Within vdW-DF2, Hg2SiGeSe2 in Pc, monoclinic (remark: doubtful: it relaxed to a cell whose proportions differ from the given one's by over 8%) is found to have a formation enthalpy of -0.08 eV atom⁻¹.

MoSeTe in R3m, rhombohedral was studied in TM (remark: doubtful: it includes the strain energy of another functional's geometry), where its formation enthalpy equals -0.52 eV atom⁻¹.

Within MS-PBEl, Pb3Si5 in R3m, rhombohedral is found to have a formation enthalpy of 0.46 eV atom⁻¹.

Sc2RuIn in P4/mmm, tetragonal was studied in GGA-PBEsol, where its formation enthalpy equals -0.60 eV atom⁻¹.

Within r²SCAN, TiNi4Cu in F-43m is found to have a formation enthalpy of -0.23 eV atom⁻¹.

Within PET-OMat-S (machine-learned potential), HfAg3S4 in P-43m, cubic is found to have a formation enthalpy of -0.55 eV atom⁻¹.

Within PBEsol+D3(BJ), Ga2Al3PN4 in R3m, rhombohedral is found to have a formation enthalpy of -0.79 eV atom⁻¹.

AuSeCl in P-1, triclinic was studied in r²SCAN+rVV10, where its formation enthalpy equals -0.28 eV atom⁻¹.

Within r²SCAN, K2MgZrS4 in P2/m is found to have a formation enthalpy of -1.73 eV atom⁻¹.

ZrNi3Si2 in P6/mmm, hexagonal was studied in HSE (remark: doubtful), where its formation enthalpy equals -0.74 eV atom⁻¹.

Within PET-OMat-S (machine-learned potential), Ta5Pt in Cmmm, orthorhombic is found to have a formation enthalpy of -0.23 eV atom⁻¹.

Within r²SCAN, Ti3NbC3N in Amm2, orthorhombic is found to have a formation enthalpy of -1.20 eV atom⁻¹.

Within GGA-PBEsol, La2YRu3Si6 in C2/m, monoclinic is found to have a formation enthalpy of -0.78 eV atom⁻¹.

Within LDA, NaAsSe2 in R-3m, rhombohedral is found to have a formation enthalpy of -0.53 eV atom⁻¹.

Within r²SCAN, KBaSb in P63/mmc, hexagonal is found to have a formation enthalpy of -1.02 eV atom⁻¹.

LiAgTe in P-6m2, hexagonal was studied in r²SCAN, where its formation enthalpy equals -0.45 eV atom⁻¹.

Within GGA-PBEsol, TiRuCu4 in F-43m, cubic is found to have a formation enthalpy of -0.03 eV atom⁻¹.

BaCaSe2 in P63/mmc was studied in LDA (remark: doubtful: it includes the strain energy of another functional's geometry), where its formation enthalpy equals -2.02 eV atom⁻¹.

Sr7CaAs4 in C2/m, monoclinic was studied in HSE, where its formation enthalpy equals -0.99 eV atom⁻¹.

Pd2CuSn2 in P-3m1, trigonal was studied in GGA-PBEsol, where its formation enthalpy equals -0.37 eV atom⁻¹.

Within GGA-PBEsol, Sc6TaSbO2 in Fm-3m, cubic is found to have a formation enthalpy of -1.38 eV atom⁻¹.

Sn2WMoS8 in P3m1, trigonal was studied in r²SCAN (remark: doubtful: it includes the strain energy of another functional's geometry), where its formation enthalpy equals -0.45 eV atom⁻¹.

Within LDA, VWP2 in Pmc21 is found to have a formation enthalpy of -0.73 eV atom⁻¹.

MgCu2SiS3Se in Cm, monoclinic was studied in LDA, where its formation enthalpy equals -0.75 eV atom⁻¹.

Within HSE, ScMo5 in Cmmm, orthorhombic (remark: doubtful: it includes the strain energy of another functional's geometry) is found to have a formation enthalpy of 0.05 eV atom⁻¹.

Within MS2, NaScS2 in R3m (remark: doubtful: it includes the strain energy of another functional's geometry) is found to have a formation enthalpy of -1.88 eV atom⁻¹.

Within GGA-PBEsol, WAg2Ni in P4/mmm, tetragonal is found to have a formation enthalpy of 0.75 eV atom⁻¹.

Within HSE, D019 MoIr3 is found to have a formation enthalpy of -0.39 eV atom⁻¹.

Within LDA, WAlS4 in P21/c (remark: doubtful: it includes the strain energy of another functional's geometry) is found to have a formation enthalpy of -0.75 eV atom⁻¹.

Within r²SCAN, Ta2TiAlN2 in P4/nmm, tetragonal is found to have a formation enthalpy of -0.76 eV atom⁻¹.

LiSr2NS in P4/mmm, tetragonal was studied in r²SCAN, where its formation enthalpy equals -1.31 eV atom⁻¹.

Within vdW-DF-cx, Ti4Nb4SeS3 in I4mm, tetragonal (remark: doubtful: it includes the strain energy of another functional's geometry) is found to have a formation enthalpy of -0.96 eV atom⁻¹.